- CsCl-type IrGa: LDA (VWN) calculated bandgap energy 0.00 eV
- rutile (titanium dioxide), -0.75% isotropic strain within the (001) plane: GW (G0W0@PBE) calculated bandgap energy 3.18 eV [measured: unstrained TiO2 (rutile, P42/mnm): band gap 3.0 eV (bulk)]
- intermetallic Na4Au3 [#65], +1% isotropic strain within the (001) plane: revPBE calculated bandgap energy 0.00 eV
- wurtzite GeC [P63mc], started as wurtzite: HSE03 calculated bandgap energy 3.04 eV
- lithium titanium silicate [#129], +1.5% isotropic strain within the (001) plane: r²SCAN calculated bandgap energy 3.76 eV
- Sn2Ge3Si7 [Cm], -1.5% uniaxial strain along [001]: DFT-LDA calculated bandgap energy 0.00 eV
- sodium lithium indium phosphide Na2LiInP2 [#115]: PW91 calculated bandgap energy 0.41 eV
- BaHfSi3O9 [#188], biaxially strained by +1.6% in the (0001) plane, cell otherwise fixed: HSE06@PBE calculated bandgap energy 6.28 eV
- W3MoS7Se [P3m1], -1% uniaxial strain along [1-100]: r²SCAN calculated bandgap energy 0.81 eV
- Pd2RuNiGe2 [P-6m2]: optB86b-vdW calculated bandgap energy 0.00 eV
- hafnium titanium oxide Hf2TiO6 [#164], cell parameters taken from Hf2ZrO6: vdW-DF2 calculated bandgap energy 1.77 eV
- ordered Hf0.5Ti0.5O2 [#12]: GGA-PBE calculated bandgap energy 2.70 eV [measured: Hf0.5Ti0.5O2 (orthorhombic, Pbcn): optical gap 3.42 eV (film, annealed, indirect allowed transition, XPS Hf:Ti 0.38:0.62, optical absorption)]
- strontium tin selenide Sr3SnSe [#156]: HSE06@PBE calculated bandgap energy 0.72 eV
- Ga2BAs3 [#44], -1% isotropic strain within the (010) plane: LAK calculated bandgap energy 0.94 eV
- potassium bismuthide [#225], under 2 GPa: GW (G0W0@PBE) calculated bandgap energy 1.38 eV
- orthorhombic SiSe2 [Ibam]: r2SCAN+D3(BJ) calculated bandgap energy 2.05 eV [measured: SiSe2 (phase not stated): band gap 2.4 eV]
- yttrium indium aluminum oxide YIn2AlO6 [#146]: DFT-LDA calculated bandgap energy 2.53 eV
- intermetallic MnFe2Co [#65], biaxially strained by +4.5% in the (100) plane, cell otherwise fixed: SCAN calculated bandgap energy 0.00 eV
- HfZr3O8 [Amm2], +1.5% biaxial strain in the (001) plane, other dimensions held: HSE06@PBE calculated bandgap energy 5.90 eV
- MoSeTe [#187]: HSE06@PBE calculated bandgap energy 1.08 eV
- strontium mercury cadmium germanide Sr4HgCdGe2 [#166], biaxially strained by -3% in the (11-20) plane, cell otherwise fixed: GGA-PBE calculated bandgap energy 0.00 eV
- Cd3Hg3S5Se [#156]: HSE calculated bandgap energy 0.93 eV
- In4Se3S, sheet: GGA-PBEsol calculated bandgap energy 1.74 eV
- ordered Zn0.25Cd0.75S [#8], +2% [001] uniaxial strain: AM05 calculated bandgap energy 1.28 eV